formula; space group; case; method; frequency of the lowest Γ-point optical mode (negative values denote imaginary frequencies) [1/cm]
monoclinic NbMoSi4; #12; under 6 GPa; r²SCAN; 206.7